strontium vanadium molybdenum oxide (Sr₆V₅MoO₁₈) [P3̄m1] / r2SCAN meta-GGA / E_form -2.98 eV per atom
NaSc₂AsS₂ [R3̄m] / r2SCAN meta-GGA / E_form -1.84 eV per atom